## Mg3Hf2TiN6, (100) surface slab, film thickness ~13 Å, plane indexed on the ordered lattice
HSE06 hybrid DFT results
calculated band gap Eg: 2.00 eV